r2SCAN+rVV10 run on bare GaN(10-10) surface, reaction Ga(CH3)3(g) → Ga(CH3)2* + CH3* (dissociative adsorption; Ga(CH3)2 goes to the N atom and CH3 to the Ga atom) at two bonded surface atoms (bare Ga and bare N), 1.32 nm² cell finished: r(Ga-N), bond formed, in the product geometry = 1.91 Å, r(C-Ga), bond formed, in the product geometry = 1.97 Å